DFT results

manganese gallium germanide (Mn4GaGe3) (space group R3) | DFT (r2SCAN) | D_calc: 7.28 g/cm3 | energy of cohesion: 3.51 eV atom⁻¹ | DOS(E_F): 0.559 per eV per atom